Relaxed structures from a DFT study of Ge on Ga's site next to Mg on Ga's site in GaN (P63mc)

They can include metastable forms, forms that only their symmetry keeps from distorting, and reference structures, such as a clean host or a free molecule. Many lattices were held, and may come from another functional. Learned potentials proposed many of the starting structures, and made any amorphous part.

A supercell with the defect (34 Ga, 1 Ge, 1 Mg and 36 N atoms), relaxed in r2SCAN:
72
Lattice="-7.9599 2.7574 5.1846 7.9599 -2.7574 5.1846 4.7759 8.2721 5.1846" pbc="T T T"
N -0.008 1.834 1.956
Ga -1.596 0.919 2.599
Ga 1.605 0.95 2.594
N 6.35 -1.84 4.545
N -1.6 0.902 4.549
N 1.586 0.916 4.548
N -3.114 3.638 4.516
N 0.023 3.675 4.544
N 4.782 0.917 4.561
N 3.193 3.692 4.557
Ga 4.765 -0.917 5.185
Ga -0.006 1.838 5.181
Ga 3.184 1.841 5.185
Ga 6.378 1.826 5.183
Ga -3.168 1.864 5.185
Ga -1.589 4.578 5.177
Ga 1.597 4.596 5.188
Ga 4.785 4.568 5.194
Ga 3.173 7.363 5.19
N 4.768 -0.931 7.137
N -3.185 1.838 7.137
N -0.003 1.837 7.137
N 6.376 1.84 7.129
N -1.589 4.591 7.139
N 1.587 4.603 7.133
N 4.787 4.594 7.133
N 7.959 4.597 7.139
N -0.001 7.36 7.139
N 3.185 7.35 7.136
N 6.362 7.353 7.069
N 3.179 1.837 7.15
N -4.776 4.596 7.205
Ga -1.593 0.922 7.776
Ga 1.585 0.911 7.769
Ga 4.788 0.916 7.788
Ga 7.964 0.923 7.777
Ga -3.196 3.69 7.783
Ga 0.002 3.678 7.775
Ga 3.181 3.689 7.792
Ga 6.369 3.668 7.785
Ga 9.554 3.672 7.775
Ga -4.776 6.421 7.777
Ga -1.594 6.428 7.766
Ga 1.588 6.434 7.78
Ga 4.763 6.422 7.777
Ga 7.973 6.431 7.768
Ga -0.007 9.196 7.761
N 1.517 0.816 9.724
N 0.013 3.662 9.729
N 6.374 3.675 9.735
N 9.561 3.681 9.729
N 3.179 3.761 9.704
N -1.587 6.427 9.723
N 4.789 6.446 9.719
N 7.951 6.437 9.714
N 1.574 6.465 9.732
N -3.141 9.2 9.751
N -0.065 9.227 9.751
Ga -0.016 1.828 10.374
Mg 3.194 1.846 10.355
Ga 1.604 4.605 10.364
Ga 4.765 4.594 10.359
Ga 7.957 4.596 10.365
Ga -0.014 7.346 10.378
Ga 3.186 7.346 10.369
Ga 6.367 7.357 10.362
Ge -1.612 10.119 10.359
N 1.593 4.6 12.322
N 4.777 4.599 12.326
N 3.19 7.349 12.329
N 6.366 7.347 12.312
Ga 4.781 6.43 12.943

A supercell with the defect (34 Ga, 1 Ge, 1 Mg and 36 N atoms), relaxed in HSE06:
72
Lattice="-7.9599 2.7574 5.1846 7.9599 -2.7574 5.1846 4.7759 8.2721 5.1846" pbc="T T T"
N -0.008 1.834 1.956
Ga -1.596 0.919 2.598
Ga 1.605 0.951 2.594
N 6.35 -1.84 4.545
N -1.6 0.903 4.55
N 1.586 0.915 4.549
N -3.109 3.636 4.515
N 0.023 3.675 4.545
N 4.783 0.916 4.563
N 3.194 3.693 4.559
Ga 4.765 -0.918 5.184
Ga -0.006 1.838 5.18
Ga 3.185 1.841 5.185
Ga 6.378 1.826 5.184
Ga -3.167 1.865 5.185
Ga -1.589 4.579 5.177
Ga 1.597 4.596 5.188
Ga 4.786 4.568 5.194
Ga 3.172 7.364 5.19
N 4.768 -0.931 7.138
N -3.185 1.838 7.138
N -0.003 1.836 7.137
N 6.376 1.84 7.13
N -1.589 4.592 7.14
N 1.586 4.604 7.134
N 4.787 4.595 7.133
N 7.959 4.597 7.14
N -0.001 7.36 7.14
N 3.185 7.351 7.137
N 6.362 7.353 7.065
N 3.178 1.837 7.152
N -4.776 4.596 7.213
Ga -1.593 0.921 7.776
Ga 1.584 0.91 7.768
Ga 4.788 0.916 7.787
Ga 7.964 0.923 7.777
Ga -3.195 3.689 7.784
Ga 0.002 3.677 7.774
Ga 3.18 3.689 7.791
Ga 6.369 3.669 7.785
Ga 9.555 3.671 7.774
Ga -4.776 6.421 7.777
Ga -1.594 6.428 7.766
Ga 1.587 6.434 7.779
Ga 4.762 6.422 7.775
Ga 7.974 6.43 7.767
Ga -0.008 9.196 7.759
N 1.513 0.811 9.724
N 0.012 3.662 9.73
N 6.373 3.676 9.735
N 9.562 3.681 9.729
N 3.179 3.766 9.702
N -1.587 6.428 9.724
N 4.789 6.448 9.718
N 7.95 6.438 9.714
N 1.573 6.466 9.732
N -3.138 9.201 9.753
N -0.068 9.228 9.753
Ga -0.017 1.827 10.372
Mg 3.195 1.846 10.356
Ga 1.604 4.605 10.362
Ga 4.765 4.595 10.358
Ga 7.957 4.596 10.364
Ga -0.014 7.346 10.377
Ga 3.186 7.347 10.367
Ga 6.366 7.357 10.362
Ge -1.612 10.117 10.358
N 1.593 4.6 12.323
N 4.777 4.6 12.326
N 3.19 7.349 12.329
N 6.366 7.347 12.312
Ga 4.782 6.43 12.942

A supercell with the defect (34 Ga, 1 Ge, 1 Mg and 36 N atoms), relaxed in PBEsol:
72
Lattice="-7.9599 2.7574 5.1846 7.9599 -2.7574 5.1846 4.7759 8.2721 5.1846" pbc="T T T"
N -0.008 1.835 1.956
Ga -1.596 0.919 2.599
Ga 1.605 0.951 2.596
N 6.349 -1.84 4.544
N -1.599 0.901 4.549
N 1.586 0.916 4.55
N -3.107 3.635 4.513
N 0.024 3.675 4.544
N 4.783 0.916 4.563
N 3.193 3.692 4.558
Ga 4.764 -0.918 5.185
Ga -0.007 1.838 5.181
Ga 3.185 1.841 5.186
Ga 6.378 1.826 5.184
Ga -3.166 1.863 5.186
Ga -1.587 4.578 5.178
Ga 1.597 4.596 5.188
Ga 4.785 4.567 5.194
Ga 3.171 7.363 5.19
N 4.768 -0.932 7.136
N -3.185 1.839 7.137
N -0.004 1.837 7.136
N 6.376 1.841 7.129
N -1.59 4.591 7.139
N 1.586 4.603 7.133
N 4.787 4.594 7.133
N 7.959 4.597 7.139
N -0.001 7.359 7.139
N 3.185 7.35 7.136
N 6.362 7.354 7.073
N 3.18 1.837 7.151
N -4.776 4.596 7.212
Ga -1.593 0.921 7.776
Ga 1.584 0.911 7.767
Ga 4.79 0.915 7.787
Ga 7.964 0.923 7.778
Ga -3.195 3.689 7.785
Ga 0.002 3.678 7.775
Ga 3.181 3.691 7.79
Ga 6.369 3.669 7.786
Ga 9.554 3.672 7.775
Ga -4.776 6.422 7.779
Ga -1.593 6.428 7.766
Ga 1.587 6.434 7.78
Ga 4.763 6.421 7.777
Ga 7.974 6.431 7.769
Ga -0.007 9.195 7.76
N 1.511 0.819 9.72
N 0.013 3.663 9.729
N 6.373 3.675 9.735
N 9.561 3.681 9.728
N 3.179 3.77 9.701
N -1.586 6.427 9.722
N 4.789 6.447 9.718
N 7.95 6.437 9.714
N 1.573 6.466 9.731
N -3.145 9.196 9.749
N -0.062 9.225 9.75
Ga -0.019 1.828 10.374
Mg 3.195 1.847 10.355
Ga 1.603 4.606 10.363
Ga 4.766 4.596 10.359
Ga 7.957 4.596 10.365
Ga -0.014 7.346 10.378
Ga 3.186 7.345 10.368
Ga 6.366 7.358 10.363
Ge -1.613 10.118 10.358
N 1.593 4.599 12.322
N 4.777 4.599 12.325
N 3.19 7.349 12.328
N 6.366 7.347 12.312
Ga 4.781 6.43 12.943

A supercell with the defect (34 Ga, 1 Ge, 1 Mg and 36 N atoms), relaxed in RPBE:
72
Lattice="-7.9599 2.7574 5.1846 7.9599 -2.7574 5.1846 4.7759 8.2721 5.1846" pbc="T T T"
N -0.008 1.835 1.956
Ga -1.596 0.919 2.599
Ga 1.606 0.951 2.593
N 6.351 -1.839 4.544
N -1.601 0.902 4.55
N 1.586 0.916 4.548
N -3.12 3.642 4.518
N 0.022 3.675 4.544
N 4.782 0.917 4.56
N 3.193 3.692 4.555
Ga 4.765 -0.917 5.184
Ga -0.007 1.838 5.181
Ga 3.184 1.842 5.185
Ga 6.378 1.825 5.183
Ga -3.169 1.866 5.186
Ga -1.591 4.578 5.178
Ga 1.597 4.596 5.188
Ga 4.786 4.567 5.194
Ga 3.173 7.364 5.19
N 4.768 -0.93 7.137
N -3.185 1.839 7.137
N -0.002 1.837 7.136
N 6.375 1.84 7.129
N -1.59 4.591 7.139
N 1.587 4.603 7.133
N 4.787 4.594 7.133
N 7.958 4.597 7.14
N 0 7.359 7.139
N 3.185 7.351 7.137
N 6.362 7.354 7.071
N 3.18 1.838 7.15
N -4.776 4.595 7.197
Ga -1.593 0.922 7.776
Ga 1.586 0.912 7.77
Ga 4.788 0.917 7.788
Ga 7.963 0.923 7.778
Ga -3.197 3.69 7.782
Ga 0.002 3.678 7.774
Ga 3.181 3.689 7.793
Ga 6.369 3.669 7.786
Ga 9.554 3.671 7.775
Ga -4.777 6.42 7.775
Ga -1.593 6.428 7.765
Ga 1.588 6.433 7.78
Ga 4.764 6.421 7.777
Ga 7.973 6.431 7.769
Ga -0.006 9.196 7.761
N 1.523 0.823 9.726
N 0.013 3.662 9.729
N 6.373 3.674 9.736
N 9.561 3.681 9.729
N 3.178 3.755 9.706
N -1.586 6.427 9.722
N 4.789 6.445 9.719
N 7.95 6.437 9.714
N 1.574 6.465 9.732
N -3.142 9.199 9.75
N -0.063 9.226 9.751
Ga -0.015 1.828 10.374
Mg 3.193 1.846 10.355
Ga 1.604 4.604 10.363
Ga 4.764 4.593 10.359
Ga 7.957 4.596 10.365
Ga -0.014 7.346 10.378
Ga 3.186 7.344 10.369
Ga 6.366 7.358 10.364
Ge -1.611 10.121 10.358
N 1.592 4.599 12.322
N 4.777 4.599 12.325
N 3.19 7.349 12.329
N 6.366 7.348 12.314
Ga 4.781 6.43 12.944
